r²SCAN predicts that the Sc7Pd40AlSn8(101) surface in I4/mmm has a surface energy per unit area of 1.42 J m-2.